Calculated properties

AgCu5Zn4 (P4/mmm), (110) surface, 4.2 Å film
functional: HSE06
remark: doubtful: the cells may differ in a second way, such as a distortion that only some of them made, so their differences needn't come from the stated change
electronic DOS in a window of about ±0.2 eV centered on the Fermi energy: 0.337 states/eV per atom

NbRu3 (I4/mmm), (100) surface, 3.8 Å film
functional: PBEsol
electronic DOS in a window of about ±0.2 eV centered on the Fermi energy: 1.712 states/eV per atom

NbMo₂ intermetallic (P3̄m1, No. 164), (101̄0) surface, 3.9-Å-thick slab
functional: LDA
remark: doubtful: it includes the strain energy of another functional's geometry
specific surface energy: 3.3 J/m2

Nb₂Fe intermetallic (I4/mmm, No. 139), neutral antisite Fe on the Nb sublattice, 27-atom host supercell
functional: HISS
electronic DOS in a window of about ±0.4 eV centered on the Fermi energy: 0.441 states/eV per atom
spin polarisation of the electronic states near the Fermi level: 9.65 %
total magnetic moment per cell: 11.27 μ_B
largest local spin magnetic moment μ_spin: 3.188 μ_B

AuZn₅ intermetallic (P2₁/m, No. 11), (100) surface, 7.7-Å-thick slab
functional: HSE06
electronic DOS in a window of about ±0.2 eV centered on the Fermi energy: 0.307 states/eV per atom

Ca₂Pd₂Cu intermetallic (Immm, No. 71), (100) surface, 8.5-Å-thick slab
functional: r2SCAN
electronic DOS in a window of about ±0.2 eV centered on the Fermi energy: 0.301 states/eV per atom

hafnium trisulfide (P2₁/m, No. 11), Bi on the S site (site 3 of 3), on 1 of 24 sublattice sites
functional: r2SCAN+D3(BJ)
substitutional energy: 4.5 eV

ClCsF₆ (R3̄, No. 148), (112̄0) surface, 15.8-Å-thick slab
functional: r2SCAN+SOC
conduction band minimum below the vacuum level: 4.6 eV

CdSb₂Si, (110) slab, ~9 Å thick, indexed on the ordered crystal's axes, outermost Sb replaced by P
functional: HISS
theoretical smallest direct gap: 1.234 eV

Ti3CuZn2 (P4/mmm), (110) surface, 5.9 Å film
functional: HSE03
theoretical energy gap: 0.0 eV

vanadium tungsten silicide (VW₂Si₆) (C222, No. 21)
functional: PET-OMAD-S (machine-learned potential)
isotropic shear modulus μ (Hill approximation): 138.8 GPa
Young's modulus (Voigt–Reuss–Hill average): 339.1 GPa
Voigt-Reuss-Hill Poisson ratio ν_VRH: 0.222
longitudinal sound velocity vl (polycrystalline): 6.835 km/s
transverse sound velocity vt of the polycrystalline aggregate: 4.087 km/s
θD^el: 572.1 K

Br₆CsLiTe (P312, No. 149)
functional: HSE06
atomic volume: 40 Å^3/atom